DFT results

| Crystal | Symmetry | Case | Functional | MLIP transition-state energy for H₂O dissociation on MLIP-relaxed structures [eV] | MLIP molecular adsorption energy of H₂O (MLIP-relaxed structures) [eV] | E_ads(dissociated H₂O, adjacent fragments, MLIP//MLIP) [eV] |
|---|---|---|---|---|---|---|
| IrGaSn | F-43m | (111) surface | PET-MAD | 0.20 | -0.26 | -0.63 |
| (1 1 1)-oriented SnZnPt surface | F4̄3m, cubic | - | PET-MAD | 0.42 | -0.46 | -0.13 |
| Pt5Au | P4/mmm | (001) surface | PET-MAD | 0.48 | -0.34 | -0.32 |
| (0 0 1)-oriented Ta₃TiB₄ surface | Amm2, orthorhombic | - | PET-MAD | -0.58 | -0.94 | -2.57 |